DFT-r2SCAN predicts that a neutral vacancy on the O sublattice in W₂SmTlO₈ (C2/m) (O-rich regime) has a formation enthalpy of 5.00 eV.
r²SCAN+rVV10 gives a neutral vacancy on the Se sublattice in NaCl-type terbium monoselenide (Se-rich regime) a formation enthalpy of 4.45 eV.
r²SCAN+U gives a neutral vacancy on the Mo sublattice in Mo₂LiO₄ (Imma) (Mo-rich regime) a formation enthalpy of 2.21 eV.
DFT-HSE06 predicts that a neutral vacancy on the O sublattice in ordered AgGa₀.₅Al₀.₅O₂ (Pc) (O-rich regime) has a formation enthalpy of 3.66 eV.